Computed values

PbSeS (space group No. 10)
functional: DFT-PBEsol
cell volume per atom: 29 Å3/atom

Mg4CdHgTe6 (space group P1)
functional: DFT-PBEsol
hole eff. mass (directional harmonic avg.): 0.301 mₑ

Hf2SnS4Se2 (space group No. 156), at 0.5 GPa
functional: r²SCAN+D3(BJ)
theoretical bandgap: 0.9 eV

MnIrCoAl (space group No. 129), +2.4% uniaxial strain along [001], other dimensions held
functional: DFT-PBEsol
mean nearest-neighbour (NN) spacing: 2.539 Å
shortest bond length from Al to its first coordination sphere: 2.557 Å
maximum distance from Al to its first-shell neighbors: 2.577 Å

Fe3Pt2Co5 (space group No. 123)
functional: DFT-PBEsol
remark: doubtful
near-Fermi-level density of states (DOS, window half-width ≈ 0.2 eV): 0.798 states/eV per atom
MAE per atom (> 0 for easy axis): -0.545 meV/atom
MAE per unit volume (positive for easy-axis anisotropy): -7.448 MJ/m³

Zr2OsCo (space group No. 166)
functional: DFT-PBEsol
remark: not the ground state
near-Fermi-level density of states (DOS, window half-width ≈ 0.4 eV): 0.661 states/eV per atom
maximum spin magnetic moment on a single atom: 0.875 μB

rutile TaO2 (space group No. 136)
functional: DFT-PBEsol
ΔEf: -2.7 eV per atom

Ta2MoO8 (space group Cmm2)
functional: DFT-PBEsol
cell volume per atom: 14 Å3/atom